Computed values

HSE06 gives an O vacancy near the interface of nitrided SiO2 on 4H-SiC(11-20) (2.0 Å into the amorphous SiO2 from interface 1, at a site bonded to 2 Si) (remark: one site in one model; a metastable level; this method missed its lab check) a thermodynamic transition level ε(+2/+1) relative to the 4H-SiC valence band maximum of 0.59 eV, a +2/+1 transition level below the CBM of 4H-SiC of 2.54 eV, a thermodynamic charge-state transition energy (+2/+1) measured from the valence band top of amorphous SiO2 of 3.14 eV and a separation between the amorphous SiO2 conduction-band edge and the +2/+1 trap level, EC − Et of 4.34 eV.